Calculated properties

Formula & Symmetry & System & Method & Computed band-gap energy [eV] \\
\hline
Ga₂Rh₂Y & - & film with its surfaces parallel to the (100) planes, film thickness ~8 Å, plane indexed on the ordered lattice & HSE06 & 0.00 \\
NbW3S8 & Pm & sheet, 2 layers & rev-vdW-DF2 & 0.00 \\
monoclinic ordered PbS₀.₂₅Te₀.₂₅Se₀.₅ & P2₁/m, no. 11 & - & HSE06 & 0.92 \\
orthorhombic Ir₅Rh₄(010) & Immm, no. 71 & 8.1 Å thick film & LDA & 0.00 \\
tetragonal Co₄RhTi₅ & P4/mmm, no. 123 & - & HSE06 & 0.00 \\
cubic MoPdTi₂(110) & Fm3̄m, no. 225 & 6.6 Å thick film & HSE12s & 0.00 \\
orthorhombic Ba₂BiSbZn & Cmc2₁, no. 36 & - & HSE06 & 0.52 \\
rhombohedral AlBiS₂(112̄0) & R3̄m, no. 166 & 10.5 Å thick film & mBEEF & 0.47 \\
rhombohedral LiS₂Sn & R3̄m, no. 166 & - & LDA & 0.00 \\
BeZnCd4Te6 & Cm & - & revM11 & 6.09 \\
tetragonal AuPt₂(110) & I4/mmm, no. 139 & 9.9 Å thick film & r2SCAN & 0.00 \\
monoclinic Sb₂Zn(001) & P2₁/c, no. 14 & 8.6 Å thick film & vdW-DF2 & 0.61 \\